Calculated properties

When the LaNb3O9 (001) surface [P21/m] (terminated by 2 O, with La beneath, from the bulk band edges) is calculated with HSE06, the VBM depth below vacuum is 7.30 eV.

We ran HSE06 on the (11-1) surface of Cu2ZnSiTe3S [Cm] (ending in Te over Si, from the bulk band edges) and found that its VBM depth below vacuum is 5.47 eV.

We ran HSE06 on the Mg3ZnSe4 (100) surface [P-43m] (terminated by half a plane of Mg, with 2 Se beneath, from the bulk band edges) and found that its VBM depth below vacuum is 6.36 eV.

We ran HSE06 on the rhombohedral silver bismuth diselenide (10-11) surface (terminated by half a plane of Ag, with Se beneath, from the bulk band edges) and found that its VBM depth below vacuum is 5.27 eV.

We ran r2SCAN on the CaZnO2 (110) surface [Pna21] (O-terminated, with Ca and Ca beneath, from the bulk band edges) and found that its VBM depth below vacuum is 3.72 eV.

When the Ni2GaSbO6 (11-20) surface [R3] (O-terminated, with O, O and Ni2GaSb beneath, from the bulk band edges) is calculated with HSE06, the VBM depth below vacuum is 8.41 eV.

We ran HSE06 on a (110) slab of lanthanum dititanate (La2Ti2O7) [Cmc21] (O-terminated, with Ti and O beneath, from the bulk band edges) and found that its VBM depth below vacuum is 6.84 eV.

When the Ba3InSe4Cl (112) surface [I4/mcm] (terminated by half a plane of In2Cl2, with Se beneath, from the bulk band edges) is calculated with r²SCAN+rVV10, the VBM depth below vacuum is 5.72 eV.

We ran r²SCAN+rVV10 on the olivine-type Ca2SnS4 (100) surface (Ca-terminated, with 2 S beneath, from the bulk band edges) and found that its VBM depth below vacuum is 6.83 eV.

When the (001) surface of Sr2Cu2ZnO2S2 [I4/mmm] (ending in half a plane of S over Sr, from the bulk band edges) is calculated with r2SCAN, the VBM depth below vacuum is 4.21 eV.

When a (110) slab of nickel gallium oxide (NiGa2O4) [P4122] (terminated by half a plane of Ga, with NiGaO4 beneath, from the bulk band edges) is calculated with HSE06, the VBM depth below vacuum is 7.01 eV.

We ran HSE06 on the BaIn2Se4 (010) surface [Fddd] (Se-terminated, with 2 Ba beneath, from the bulk band edges) and found that its VBM depth below vacuum is 5.39 eV.

When the chalcopyrite silver gallium disulfide (101) surface (Ag-terminated, with S beneath, from the bulk band edges) is calculated with HSE06, the VBM depth below vacuum is 6.20 eV.

When the RbGd2CuS4 (001) surface [Cmcm] (terminated by half a plane of RbCuS, with S beneath, from the bulk band edges) is calculated with HSE06, the VBM depth below vacuum is 5.06 eV.

When the Bi3InMo2O12 (110) surface [C2/c] (O-terminated, with O, Mo, half a plane of O, O, O, Bi and Bi beneath, from the bulk band edges) is calculated with HSE06, the VBM depth below vacuum is 8.88 eV.

We ran r2SCAN on the Cu2InGaSe4 (101) surface [I-4] (Cu-terminated, with Se and Cu beneath, from the bulk band edges) and found that its VBM depth below vacuum is 5.07 eV.